DFT results

Task: estimate the transition-state theory on optB88-vdW//r²SCAN+rVV10 result for the reaction Mo(PhEt)2 → C16H19Mo* + H* (by C-H scission, on the surface's metal atoms; Mo(PhEt)2 = bis(ethylbenzene)molybdenum) at a full inhibitor layer of pyridine (bound by pyridine → C5H4N* + ½ H2; 4.5 per nm²), less one molecule per cell, on bare (100) face of TiN (1.78 nm² supercell, gas pressure 10 Pa) (remark: not checked against measurements; a structure isn't fully relaxed; an unconfirmed saddle; assumes that the H is carried off; other bonds change too; with estimated vibrations).
Answer: log10(net TOF / s⁻¹) at 150 °C, without competing reactions -16.1, log10(net TOF / s⁻¹) at 250 °C, without competing reactions -13.4 and log10(net TOF / s⁻¹) at 350 °C, without competing reactions -11.5